Simulation summary

HF-facilitated reaction of water with SiH3-Br that breaks the Si–Br bond in aqueous solution, 3 additional explicit water molecules, 1 M etchant, associative mechanism by ωB97M-V/SMD//B3LYP-D4 (remark: this method missed its lab check) → ΔEel(separated reactants → reactant complex) -19.6 kJ/mol, electronic energy of INT (adduct) relative to infinitely separated reactants -34.6 kJ/mol, Eel(TS2, Si–Br breaking and 2 H transfers) − Eel(separated reactants) -26.8 kJ/mol, product complex (PC) electronic energy relative to infinitely separated reactants -61.1 kJ/mol
cleavage of the Si–H bond in the Si(GeH3)(SiH3)(OH)–H cluster model of SiGe by OH⁻ in aqueous solution, 3 additional explicit water molecules, 1 M etchant, associative mechanism by ωB97M-V/SMD//B3LYP-D4 (remark: this method missed its lab check) → ΔEel(separated reactants → reactant complex) -77.1 kJ/mol, ΔE_elec of TS1 (Si–O formation, H transfer) vs. separated reactants -22.8 kJ/mol, electronic energy of INT (adduct) relative to infinitely separated reactants -72.9 kJ/mol, electronic energy of the second transition state relative to the separated reactants (Si-H breaks and 2 H transfers) -18.6 kJ/mol, product complex (PC) electronic energy relative to infinitely separated reactants -127.2 kJ/mol
aqueous cleavage of the Si-O bond of Si(OSi(OH)3)2F-OSi(OH)3 (a cluster model of SiO2) by HF2⁻, 3 additional explicit water molecules, 1 M etchant, associative mechanism by ωB97M-V/SMD//B3LYP-D4 (remark: this method missed its lab check) → ΔEel(separated reactants → reactant complex) -86.3 kJ/mol, ΔE_elec of TS1 (Si–F formation, H transfer) vs. separated reactants -41.5 kJ/mol, ΔEel (separated reactants → INT1 adduct) -67.3 kJ/mol, ΔE_elec of the H-transfer transition state TS2 vs. separated reactants -47.6 kJ/mol, Eel(INT2, adduct) − Eel(separated reactants) -63.0 kJ/mol, ΔEel of the Si–O bond-breaking transition state TS3 vs. separated reactants -55.2 kJ/mol
the aqueous cleavage of the Si-F bond of Si(SiH3)3-F (a cluster model of silicon after a halogen's etch) by water (helped by F⁻), 3 further explicit waters, etchant at 1 mol/L, associative path by ωB97M-V/SMD//B3LYP-D4 (remark: this method missed its lab check) → ΔEel(separated reactants → reactant complex) -38.6 kJ/mol, electronic energy of TS1 (Si–O bond formation and 2 H transfers) relative to the separated reactants -3.6 kJ/mol, electronic energy of INT (adduct) relative to infinitely separated reactants -19.8 kJ/mol, electronic energy of the second saddle point (Si-F breaking) relative to the separated-reactant asymptote -9.4 kJ/mol, product complex (PC) electronic energy relative to infinitely separated reactants -32.1 kJ/mol
the aqueous cleavage of the Si-O bond of Si(OH)F2-OSiH3 (a cluster model of SiO2) by HF2⁻, 1 further explicit water, etchant at 1 mol/L, associative path by ωB97M-V/SMD//B3LYP-D4 (remark: this method missed its lab check; with so few waters the separated reactants lie too high, so the etchant seems too reactive) → ΔEel(separated reactants → reactant complex) -45.4 kJ/mol, ΔE_elec of TS1 (Si–F formation, H transfer) vs. separated reactants -45.3 kJ/mol, electronic energy of INT (adduct) relative to infinitely separated reactants -70.7 kJ/mol, ΔE(TS2, Si–O cleavage + H transfer) vs. separated reactants -31.0 kJ/mol, product complex (PC) electronic energy relative to infinitely separated reactants -86.4 kJ/mol
the aqueous cleavage of the Si-Si bond of Si(SiH3)2(OH)-SiH3 (a cluster model of silicon) by F⁻, no further explicit waters, etchant at 1 mol/L, associative path by ωB97M-V/SMD//B3LYP-D4 (remark: this method missed its lab check; with so few waters the separated reactants lie too high, so the etchant seems too reactive) → ΔEel(separated reactants → reactant complex) -58.1 kJ/mol, electronic energy of the Si–F bond-forming first transition state with respect to the separated reactants -47.9 kJ/mol, ΔEel (separated reactants → INT1 adduct) -75.7 kJ/mol, electronic energy of TS2 (Si–Si bond cleavage) relative to separated reactants -40.3 kJ/mol, electronic energy of IM2 (bond cleaved, new group attached to the centre) with respect to the isolated reactants -47.5 kJ/mol, E_elec(TS3, H transfer) − ΣE_elec(isolated reactants) -36.4 kJ/mol
aqueous cleavage of the Si-H bond of Si(OSiH3)3-H (a cluster model of silicon's native oxide) by HF with HCl, associative mechanism, 3 additional explicit waters, preformed etchant complex at 1 mol/L by ωB97M-V/SMD//B3LYP-D4 (remark: this method missed its lab check) → ΔEel(separated reactants → reactant complex) -34.6 kJ/mol, electronic energy of TS1 (Si–F bond formation and 3 H transfers) relative to the separated reactants 3.3 kJ/mol, electronic energy of INT (adduct) relative to infinitely separated reactants -32.3 kJ/mol, electronic energy of transition state 2, where the silicon–hydrogen bond breaks and hydrogen is transferred, relative to infinitely separated reactants 24.6 kJ/mol, product complex (PC) electronic energy relative to infinitely separated reactants -126.6 kJ/mol
V–O bond cleavage in VO(OH)2-OVO(OH)2 (a cluster model of V2O5) by H2O2 in aqueous solution with the reagent's O–O bond left intact, 3 additional explicit H₂O, etchant at 1 mol L⁻¹, path starting with binding of the new group at the metal center by ωB97M-V/SMD//B3LYP-D4 (remark: this method missed its lab check; includes the metal's uptake of water; the metal may hold too few waters; forms with a further bridge, which can be much lower, were left out) → ΔEel(separated reactants → reactant complex) -38.1 kJ/mol, electronic energy of the V–O bond-forming first transition state with respect to the separated reactants -24.5 kJ/mol, Eel(INT1, bond intact, new non-water group on the metal) − Eel(separated reactants) -41.2 kJ/mol, ΔE_elec of the H-transfer transition state TS2 vs. separated reactants -30.9 kJ/mol, electronic energy of the second intermediate (bond intact, new non-water ligand on the metal) relative to separated reactants -47.3 kJ/mol, electronic energy of the third transition state relative to the separated reactants (V-O forms and H transfer) -27.5 kJ/mol
aqueous Sn(OH)3-OSn(OH)3 + OH⁻ reaction (Sn–O cleavage, SnO2 cluster model), no further explicit waters, etchant at 1 mol/L, hydrolysis by ωB97M-V/SMD//B3LYP-D4 (remark: this method missed its lab check; includes the metal's uptake of water; the metal may hold too few waters; with so few waters the separated reactants lie too high, so the etchant seems too reactive; forms with a further bridge, which can be much lower, were left out) → ΔEel(separated reactants → reactant complex) -167.1 kJ/mol, electronic energy of the Sn–O bond-breaking TS with respect to the isolated reactants -75.3 kJ/mol, product complex (PC) electronic energy relative to infinitely separated reactants -83.7 kJ/mol
aqueous cleavage of the Si-F bond of Si(OSiH3)3-F (a cluster model of fluorinated SiO2) by water, associative mechanism, in pure water, 3 extra water molecules treated explicitly by ωB97M-V/SMD//B3LYP-D4 (remark: this method missed its lab check) → ΔEel(separated reactants → reactant complex) -32.6 kJ/mol, electronic energy of the Si–O bond-forming first transition state with respect to the separated reactants -10.7 kJ/mol, ΔEel (separated reactants → INT1 adduct) -26.8 kJ/mol, electronic energy of TS2 (3 H transfers) relative to the separated reactants 7.9 kJ/mol, Eel(INT2, adduct) − Eel(separated reactants) -9.1 kJ/mol, E_elec(TS3, H transfer) − ΣE_elec(isolated reactants) -3.4 kJ/mol
cleavage of the B–O bond in the borosilicate glass model cluster B(OH)2-OSi(OH)3 by aqueous HCl, associative mechanism, 3 additional explicit waters, preformed etchant complex at 1 mol/L by ωB97M-V/SMD//B3LYP-D4 (remark: this method missed its lab check) → ΔEel(separated reactants → reactant complex) -51.8 kJ/mol, electronic energy of the B–Cl bond-forming first transition state with respect to the separated reactants 8.0 kJ/mol, ΔEel (separated reactants → INT1 adduct) -2.3 kJ/mol, ΔE_elec of the H-transfer transition state TS2 vs. separated reactants 18.6 kJ/mol, Eel(INT2, adduct) − Eel(separated reactants) 17.4 kJ/mol, ΔEel of the B–O bond-breaking transition state TS3 vs. separated reactants 32.8 kJ/mol
the aqueous oxidation of the Si-H bond of Si(SiH3)3-H (a cluster model of silicon) by HOCl, 3 further explicit waters, etchant at 1 mol/L, one-step oxidation by ωB97M-V/SMD//B3LYP-D4 (remark: this method missed its lab check) → ΔEel(separated reactants → reactant complex) -25.0 kJ/mol, electronic energy of the transition state relative to the separated reactants (Si-O forms, H-O forms, Si-H breaks, O-Cl breaks and 2 H transfers) 101.5 kJ/mol, product complex (PC) electronic energy relative to infinitely separated reactants -375.1 kJ/mol
the aqueous cleavage of the Si-Si bond of SiF-Si across the dimer of a nine-atom cage cut from Si(100) and capped with H (a cluster model of silicon) by F⁻, 3 further explicit waters, etchant at 1 mol/L, associative path by ωB97M-V/SMD//B3LYP-D4 (remark: this method missed its lab check) → ΔEel(separated reactants → reactant complex) -25.6 kJ/mol, electronic energy of the Si–F bond-forming first transition state with respect to the separated reactants -36.5 kJ/mol, ΔEel (separated reactants → INT1 adduct) -49.8 kJ/mol, electronic energy of IM2 (bond cleaved, new group attached to the centre) with respect to the isolated reactants -40.3 kJ/mol, electronic energy of the third intermediate relative to the separated reactants (with the bond broken and a new group on the center) -46.3 kJ/mol, TS4 electronic energy for the H-transfer step referenced to the reactants at infinite separation -22.4 kJ/mol
SiH2F-H + HO2⁻ reaction (Si–H oxidation in water), 3 additional explicit water molecules, 1 M etchant, stepwise oxidation by ωB97M-V/SMD//B3LYP-D4 (remark: this method missed its lab check) → ΔEel(separated reactants → reactant complex) -15.2 kJ/mol, electronic energy of the Si–O bond-forming first transition state with respect to the separated reactants -22.9 kJ/mol, electronic energy of INT (adduct) relative to infinitely separated reactants -91.8 kJ/mol, product complex (PC) electronic energy relative to infinitely separated reactants -519.5 kJ/mol
oxidation by aqueous H2O2 of the Si–Si bond in silicon modeled as a Si(OH)3–SiH3 cluster, 1 further explicit water, etchant at 1 mol/L, multistep oxidation by ωB97M-V/SMD//B3LYP-D4 (remark: this method missed its lab check) → ΔEel(separated reactants → reactant complex) -36.7 kJ/mol, electronic energy of TS1 (Si–O bond formation and 2 H transfers) relative to the separated reactants 47.7 kJ/mol, electronic energy of INT (adduct) relative to infinitely separated reactants 1.5 kJ/mol, electronic energy of the second transition state relative to the separated reactants (Si-O forms, Si-Si breaks, O-O breaks and H transfer) 43.0 kJ/mol, product complex (PC) electronic energy relative to infinitely separated reactants -594.7 kJ/mol
B-O bond cleavage in [BF3-OH]⁻ by HF in aqueous solution, 3 additional explicit water molecules, 1 M etchant, direct pathway without adduct formation by ωB97M-V/SMD//B3LYP-D4 (remark: this method missed its lab check) → ΔEel(separated reactants → reactant complex) -34.7 kJ/mol, electronic energy of the transition state relative to the separated reactants (B-F forms and B-O breaks) 79.5 kJ/mol, product complex (PC) electronic energy relative to infinitely separated reactants -61.0 kJ/mol
Si–N bond-breaking reaction of Si(NH2)3-N(SiH3)2 (a cluster representing silicon nitride) with HF and HCl in water, associative mechanism, 3 additional explicit waters, preformed etchant complex at 1 mol/L by ωB97M-V/SMD//B3LYP-D4 (remark: this method missed its lab check) → ΔEel(separated reactants → reactant complex) -101.5 kJ/mol, electronic energy of the Si–O bond-forming first transition state with respect to the separated reactants -95.6 kJ/mol, ΔEel (separated reactants → INT1 adduct) -122.1 kJ/mol, electronic energy of TS2 (2 H transfers) relative to the separated reactants -113.1 kJ/mol, Eel(INT2, adduct) − Eel(separated reactants) -177.0 kJ/mol, E_elec(TS3, H transfer) − ΣE_elec(isolated reactants) -153.8 kJ/mol
water attack on cluster-modeled SiGe (SiH2(GeH3)-GeH3) with Si-Ge bond rupture in aqueous solution, associative mechanism, in pure water, 3 extra water molecules treated explicitly by ωB97M-V/SMD//B3LYP-D4 (remark: this method missed its lab check) → ΔEel(separated reactants → reactant complex) -24.3 kJ/mol, electronic energy of TS1 (Si–O bond formation and 2 H transfers) relative to the separated reactants 72.1 kJ/mol, ΔEel (separated reactants → INT1 adduct) 70.9 kJ/mol, electronic energy of the second saddle point (Si-Ge breaking) relative to the separated-reactant asymptote 72.8 kJ/mol, electronic energy of IM2 (bond cleaved, new group attached to the centre) with respect to the isolated reactants 59.2 kJ/mol, ΔEel for separated reactants → TS3 (2 H transferred) 77.6 kJ/mol
wet-etch step in which HF in water breaks the Al-F bond of AlF2(H2O)3-F, 3 additional explicit H₂O, etchant at 1 mol L⁻¹, path starting with binding of the new group at the metal center by ωB97M-V/SMD//B3LYP-D4 (remark: this method missed its lab check) → ΔEel(separated reactants → reactant complex) -63.7 kJ/mol, ΔE_elec of TS1 (Al–F formation, H transfer) vs. separated reactants -32.1 kJ/mol, ΔE_elec (separated reactants → INT, bond intact, new metal-bound group other than H2O) -67.1 kJ/mol, ΔE(TS2, Al–F cleavage + H transfer) vs. separated reactants -31.2 kJ/mol, product complex (PC) electronic energy relative to infinitely separated reactants -52.0 kJ/mol
aqueous-phase Si–O bond scission by HF + H3O⁺ in the SiO2 model cluster Si(OH)F2-OSiH3, associative mechanism, 3 additional explicit waters, preformed etchant complex at 1 mol/L by ωB97M-V/SMD//B3LYP-D4 (remark: this method missed its lab check) → ΔEel(separated reactants → reactant complex) -37.1 kJ/mol, ΔE_elec of TS1 (Si–F formation, H transfer) vs. separated reactants -24.6 kJ/mol, ΔEel (separated reactants → INT1 adduct) -52.3 kJ/mol, ΔE_elec of the H-transfer transition state TS2 vs. separated reactants -23.4 kJ/mol, Eel(INT2, adduct) − Eel(separated reactants) -42.4 kJ/mol, ΔEel of the Si–O bond-breaking transition state TS3 vs. separated reactants -36.4 kJ/mol
Si nitride Si-N bond cleavage by HF2⁻ (Si(NHSiH3)F2-NHSiH3 cluster, aqueous phase), 3 additional explicit water molecules, 1 M etchant, associative mechanism by ωB97M-V/SMD//B3LYP-D4 (remark: this method missed its lab check) → ΔEel(separated reactants → reactant complex) -32.9 kJ/mol, electronic energy of the Si–F bond-forming first transition state with respect to the separated reactants -25.1 kJ/mol, ΔEel (separated reactants → INT1 adduct) -76.5 kJ/mol, electronic energy of TS2 (2 H transfers) relative to the separated reactants -47.6 kJ/mol, Eel(INT2, adduct) − Eel(separated reactants) -69.7 kJ/mol, electronic energy of TS3 (Si–F bond formation) relative to separated reactants -52.4 kJ/mol
rupture of the Si–N linkage of SiH(OH)2–NHSiH3 (a molecular model of silicon nitride) on reaction with the F⁻ ion in water, 3 additional explicit water molecules, 1 M etchant, associative mechanism by ωB97M-V/SMD//B3LYP-D4 (remark: this method missed its lab check) → ΔEel(separated reactants → reactant complex) -60.0 kJ/mol, electronic energy of the Si–F bond-forming first transition state with respect to the separated reactants -37.8 kJ/mol, ΔEel (separated reactants → INT1 adduct) -54.8 kJ/mol, ΔE_elec of the H-transfer transition state TS2 vs. separated reactants -11.1 kJ/mol, Eel(INT2, adduct) − Eel(separated reactants) -23.4 kJ/mol, electronic energy of TS3 (Si–N bond cleavage and H transfer) relative to separated reactants -12.5 kJ/mol
cleavage of the B–N bond by aqueous F⁻ in the B(OH)2-NHSiH3 cluster model of SiBN, 3 additional explicit water molecules, 1 M etchant, associative mechanism by ωB97M-V/SMD//B3LYP-D4 (remark: this method missed its lab check) → ΔEel(separated reactants → reactant complex) -46.0 kJ/mol, electronic energy of the B–F bond-forming first transition state with respect to the separated reactants -3.2 kJ/mol, ΔEel (separated reactants → INT1 adduct) -29.3 kJ/mol, ΔE_elec of the H-transfer transition state TS2 vs. separated reactants 2.9 kJ/mol, Eel(INT2, adduct) − Eel(separated reactants) -3.2 kJ/mol, E_elec(TS3, H transfer) − ΣE_elec(isolated reactants) 14.5 kJ/mol
oxidation of the Ge–H bond in the Ge cluster model Ge(GeH3)F2-H by peracetic acid in aqueous solution, one-step oxidation pathway at c_etchant = 1 M, model with 3 additional explicit H₂O by ωB97M-V/SMD//B3LYP-D4 (remark: this method missed its lab check) → ΔEel(separated reactants → reactant complex) -31.8 kJ/mol, product complex (PC) electronic energy relative to infinitely separated reactants -431.1 kJ/mol